Calculated properties

| crystal | system | theory | remark | result |
|---|---|---|---|---|
| amorphous InGaZnO<sub>4</sub> surface with 6.9 OH groups per nm² | band of the Ga-O stretch of O bonded to Ga and Ti (mixed with the Ti-O stretch of OH bonded to Ga and Ti; Ti-Cl stretch of Cl bonded to Ti; one mode per cell) at the reacting site after the step O-H* + TiCl4 → O-TiCl3* + HCl, A<sub>cell</sub> = 1.2 nm² | r²SCAN+rVV10 | such values missed their lab check in r2SCAN+rVV10; one small patch, and a learned potential made the glass; the product may have lower forms | harmonic frequency 471 cm-1; harmonic wavenumber with deuterium substituted for hydrogen 457 cm-1 |
| a regular Si-Si bond with added NH near the interface of SiO2 on relaxed Si0.25Ge0.75(001) | 0.7 Å into the Si0.25Ge0.75 from interface 2 | HSE06 | one site in one model | net spin moment of the cell at charge 0 0.00 μ_B |
| monoclinic Ga<sub>2</sub>O<sub>3</sub> | substitutional rhodium on the gallium site (Rh<sub>Ga</sub>), charge +1, spin 1/2, on the Ga site with 6 O at a mean 2.00 Å, about Cs symmetry, nucleus: O with 3 Ga at 1.90 to 2.13 Å and 1 Rh at 1.98 Å, 1.98 Å from the atom with the most spin | HSE06 | the sign means little, as η is near 1 | C<sub>Q</sub>(¹⁷O) 3.60 MHz; electric field gradient asymmetry parameter 0.91 |
| In_As close to the HfO<sub>2</sub>–InAs(001) interface, InAs In-terminated | 1.1 Å into the InAs from interface 2, the lower cation-terminated (001) face of InAs against HfO2, at a site bonded to 4 In, Fermi level at the VBM of InAs, against tetragonal In and grey As | r²SCAN | one site in one model; includes a wider rearrangement of the stack; not converged with the cell's size; not checked against measurements | formation energy, charge state +4 1.18 eV; formation energy, charge state +3 1.65 eV; formation energy, charge state +2 1.36 eV |
| transition state of the gas-phase ligand exchange Ir(acac)(CO)2 + GeH4 → IrH(CO)2 + GeH3OC(CH3)(CHC(CH3)(O)) | singlet path; acac: acetylacetonate | ωB97X-D3(BJ) | - | length of the forming Ge–O bond 2.10 Å; Mayer bond order between the bond-forming Ge and O atoms 0.52 |
| gas-phase ligand exchange via proton transfer MoBr<sub>4</sub> + HN(CH<sub>3</sub>)<sub>2</sub> → Mo(N(CH<sub>3</sub>)<sub>2</sub>)Br<sub>3</sub> + HBr | - | ωB97M-V//ωB97X-D3(BJ) | - | Eckart tunneling coefficient of the highest-lying transition state at 100 °C 1.4; Eckart tunneling coefficient of the highest-lying transition state at 200 °C 1.2; Eckart tunneling coefficient of the highest-lying transition state at 300 °C 1.2; Eckart tunneling coefficient of the highest-lying transition state at 400 °C 1.1 |
| bare hexagonal La2O3(0001) | reaction La* + 3 Hacnac(g) → La vacancy holding 3 H + La(acnac)3(g) (acnac = 4-iminopent-2-en-2-olate) at a top La atom (originally bonded to 6 O), 1.20 nm² cell | ωB97M-V//r²SCAN+rVV10 | r2SCAN+rVV10 missed its lab check on which materials etch | energy of the overall reaction per atom removed -0.81 eV |
| aqueous conversion of [Ce(C2O4)(H2O)7]⁺ (capped square antiprismatic, doublet, ligand bound by 2 carboxyl O) to [Ce(C2O4)(H2O)6]⁺ (dodecahedral, doublet, ligand bound by 2 carboxyl O) | balanced by liquid water; ligand, in any protonation state: oxalate | ωB97M-V/SMD//B3LYP-D4 with no outer waters | not checked against measurements | standard-state Gibbs free energy change (25 °C) -0.6 kJ mol⁻¹ |
| otherwise uncovered (110) surface of GaAs | reaction CH3* + H* → CH4(g) (recombinative desorption) at two bonded surface atoms (Ga-CH3 and P-H), lateral cell area of 1.35 nm² | ωB97M-V//r²SCAN+rVV10 | r2SCAN+rVV10 missed its lab check on barriers; a higher saddle may lie on the way | forward reaction barrier, E<sub>a</sub>,fwd 2.11 eV; reverse barrier height with respect to the products in their adsorbed state 2.10 eV |
| amorphous InZnO_x (In/Zn = 1/5) | O atom (bonded to 3 In and 1 Zn; 3.78 Å from the defect) at interstitial H (charge +1; as a hydroxyl; nearest metals Zn at 2.4 Å, Zn at 2.5 Å, Zn at 2.5 Å, Zn at 2.6 Å and Zn at 2.6 Å) | LAK on r²SCAN geometries | such values missed their lab check; a learned potential made the glass; includes a lasting rearrangement of the glass; the sign means little, as η is near 1 | C_Q(¹⁷O) -2.43 MHz |
| InP | sulfur–oxygen complex (S<sub>P</sub>–O<sub>P</sub>), charge +1, spin 1/2, about Cs symmetry, nucleus: In with 1 O at 2.31 Å and 3 P at 2.56 to 2.58 Å, 3.73 Å from the atom with the most spin | DD-PBE0 on HSE06 geometries | this charge is never the stable one; the isotropic part lacks core polarization | ¹¹⁵In isotropic hyperfine constant 385 MHz; anisotropic ¹¹⁵In hyperfine interaction constant b (A∥ = a + 2b) 21.4 MHz |
| gaseous AlCl2(AsH3) | name: (arsine)dichloroaluminium | G0W0@ωB97X-D3(BJ)//ωB97X-D3(BJ) | not checked against measurements | IE of occupied level 7, numbered from the top with degenerate levels merged 12.7 eV; IE of occupied level 8, numbered from the top with degenerate levels merged 14.5 eV; IE of occupied level 9, numbered from the top with degenerate levels merged 14.7 eV; IE of occupied level 10, numbered from the top with degenerate levels merged 14.8 eV; IE of occupied level 11, numbered from the top with degenerate levels merged 22.3 eV; IE of occupied level 12, numbered from the top with degenerate levels merged 24.3 eV |
| (0001) face of beta-Si<sub>3</sub>N<sub>4</sub> carrying 6.0 NH<sub>2</sub> sites and 6.0 NH sites per nm² | band of the antisymmetric Si-N stretch of NH bonded to two Si (2 modes per cell) at the reacting site after the step N-H* + HfI4 → N-HfI3* + HI, A<sub>cell</sub> = 1.5 nm² | PBEsol | such values missed their lab check in r2SCAN+rVV10; the product may have lower forms | intensity-weighted mean harmonic frequency 935 cm-1 |
| solid La(C12H22NO2)3 (C12H22NO2 has SMILES CCC(C=C([O-])C(C)(C)C)=NCCOC) | hypothetical molecular crystal isostructural with its neodymium counterpart, space group P-1, 2 formula units per primitive cell | PBE0-D4//rev-vdW-DF2 | the same calculation in rev-vdW-DF2 missed its lab check on differences between like compounds | E<sub>sub</sub> (no ZPE or thermal corrections) 150.2 kJ mol⁻¹; ΔH<sub>sub</sub>(298 K) estimated as ΔE<sub>static</sub> − 2RT 145.2 kJ mol⁻¹; D4 dispersion correction to the static sublimation energy 186.3 kJ mol⁻¹ |
| amorphous GaZnO_x (Ga/Zn = 1/1) | O atom (neighbours Ga at 1.84 Å (which has 4 O), Zn at 1.98 Å (4 O), Zn at 2.04 Å (4 O), Zn at 2.21 Å (4 O)), defect-free, melt-quenched sample 1, broadened by 1 eV, energy scale aligned to the experimental peak of ZnO | r²SCAN with a full core hole | such values missed their lab check; a learned potential made the glass | O K-edge absorption onset at a cross section of 0.25 Mb 532.57 eV; center of gravity of the O K-edge absorption from 528 to 548 eV 538.56 eV; O K-edge XANES peak energy (peak 1 of 2) 534.6 eV; position of the 2nd of 2 oxygen K-edge absorption peaks 544.9 eV |
| •Si≡(Ge,O,Si) dangling bond near the interface of the HfO<sub>2</sub>/SiO<sub>2</sub>/Si<sub>0.5</sub>Ge<sub>0.5</sub>(001) stack with the Si<sub>0.5</sub>Ge<sub>0.5</sub> strained to Si | 0.7 Å into the Si0.5Ge0.5 from interface 1, the upper (001) face of Si0.5Ge0.5 against SiO2, total charge 0, reaction: Si• + NH3 → Si-NH2 + H | r²SCAN | one path at one site in one model; the released atom ends up bonded, not free; only H's modes are counted; not checked against measurements | forward-barrier shift from zero-point motion with hydrogen -0.265 eV; ΔE<sub>ZPE</sub>‡ (forward, D) -0.188 eV; zero-point shift of the backward barrier, protium -0.160 eV; zero-point vibrational energy correction to the reverse activation barrier, deuterium isotope -0.113 eV; zero-point energy correction to the reaction energy, with hydrogen -0.105 eV; zero-point energy contribution to ΔE of reaction, with deuterium -0.074 eV |
| polar Pca2₁ phase of ZrO<sub>2</sub> with 6.25 cat.% Ca and compensating vacancies on 3.12% of O sites | (001) layer, +2% biaxial strain, one quasi-random Zr<sub>30</sub>Ca<sub>2</sub>O<sub>62</sub> structure, lowest polarization-inversion path found with no constraint on the path, 32 formula units | HSE06 on r²SCAN+rVV10 geometries | not checked against measurements; the polar phase is strongly distorted; its saddle is one of uniform reversal | ferroelectric switching energy barrier 16.2 meV per formula unit |
| elementary reaction CH<sub>2</sub>CCHCCH* → CH<sub>2</sub>CCHC* + CH* on the Sc–Si termination of ScSi(010) (indices for a cell with c < a < b) | - | harmonic transition-state theory on RPBE//rev-vdW-DF2 | - | log10 of the rate constant of the forward reaction in s⁻¹ at 200 °C 2.1; log10 of the rate constant of the forward reaction in s⁻¹ at 300 °C 4.0; log10 of the rate constant of the forward reaction in s⁻¹ at 400 °C 5.4; lg(k<sub>rev</sub>/s⁻¹) at 300 °C, site-normalised, unit coverages 5.6; log10 of the fraction of gas-phase collisions with the surface that lead to reaction at 300 °C 0.0 |
| bare surface of noncrystalline Al<sub>2</sub>O<sub>3</sub> | etch step *AlBr2 + HBr(g) → *AlBr2-Br + H (on 1 Br) (HBr splitting its H-Br bond; once the site has reacted with 2 HBr), initial Al coordination: O at 1.70, O at 1.78, O at 1.83, Br at 2.29 Å, lateral cell area 1.11 nm² | r²SCAN+rVV10 | one patch of a glass that a learned potential made; the path only exchanges a proton, and ends with the molecule whole; the reference surface relaxed to a lower form; the site starts with other ligands than the equation's; charges from the smooth valence density | Bader charge of the reacting O atom at the transition state -1.65 e; Bader charge of the reacting Al atom at the transition state 2.44 e; Bader charge of the reacting Br atom at the transition state -0.48 e; Bader charge of the reacting H atom at the transition state 0.28 e |
| uncoated TiC(100) substrate | ordered monolayer of the thiol C6H6S (R-SH → RS* + ½ H2, R = phenyl), 4.29 × 10¹⁴ molecules/cm², 2 per cell | r²SCAN+rVV10 on rev-vdW-DF2 geometries | not checked against measurements | monolayer formation energy per molecule from the uncoated substrate and the vapor (negative values favorable) -0.97 eV; WF of the uncoated surface 4.55 eV |
| rutile GeO<sub>2</sub> | substitutional mercury on the germanium site (Hg<sub>Ge</sub>), global-minimum configuration found for each charge state | HSE06 | not checked against measurements | algebraically smallest eigenvalue of P<sub>ij</sub>, the elastic dipole tensor, in the -2 charge state with E<sub>F</sub> at the valence-band edge (positive if the crystal expands) 20.4 eV; middle principal elastic dipole moment at charge -2, Fermi level at VBM (sign convention: positive expands the crystal) 35.8 eV; largest principal value of the elastic dipole tensor in charge state -2 with the Fermi level at the VBM (positive for lattice expansion) 37.6 eV |
| Ru(0001) with no preadsorbed species | band of the bend of SiH bonded to three Ru (2 modes per cell) at the reacting site before the step SiH2* → SiH* + H* (earlier: SiH4 dissociates at its bond to H, then the fragment gives H to the face), A<sub>cell</sub> = 1.0 nm² | r²SCAN+rVV10 | such values missed their lab check in r2SCAN+rVV10; one H had left the Si atom beforehand, which the equation doesn't show | intensity-weighted mean harmonic frequency 503 cm-1; harmonic wavenumber with deuterium substituted for hydrogen 367 cm-1 |
| aqueous [Ti(C6H6O7)(OH)(H2O)2]⁺ | octahedral, singlet, ligand bound by 1 alcohol O and 2 carboxyl O, protonated at carboxyl O ×2; ligand, in any protonation state: citrate | B3LYP-D4/C-PCM with 12 explicit outer waters | - | mean interatomic distance from Ti to the ligand's alcoholic O 1.828 Å; mean titanium–carboxyl oxygen bond length 2.095 Å; Ti–O(H) bond length (avg.) 1.783 Å; mean Ti–O(H2O) bond length 2.061 Å; hydrogen-bond number N<sub>HB</sub> (donor: solute, acceptor: outer waters) 7; number of HOH···solute hydrogen bonds from the outer waters 4 |
| reaction MoO2(acac)2* → MoO(acac)2* + O* on Mo(110) precovered with 9.1 CO per nm² | 1.75 nm² cell, acac: acetylacetonate | harmonic transition-state theory on rev-vdW-DF2 | this method missed its lab check on clean surfaces' barriers; the barrier may be too high, as the path starts above the reactants' lowest state; may be too fast, as any rise to the separated fragments isn't counted | log10 of the rate constant of the forward reaction in s⁻¹ at 200 °C 5.2; log10 of the rate constant of the forward reaction in s⁻¹ at 300 °C 6.3; log10 of the rate constant of the forward reaction in s⁻¹ at 400 °C 7.1; log10 of the unblocked reaction probability per gas-surface encounter at 300 °C (no blocking by the layer) 0.0 |